{"compound": "zinc-blende ZnSe", "space_group": "F-43m", "system": "In on Zn's site next to Li on Zn's site, charge 0, atom: Se with 2 Zn at 2.45 Å, 1 Li at 2.49 Å and 1 In at 2.55 Å, 2.5 Å from the defect", "method": "PBEsol ΔSCF on r²SCAN geometries", "remark": "such values missed their lab check, which had only other elements", "ΔBE(Se 3d) vs. defect-free bulk [eV]": -0.04}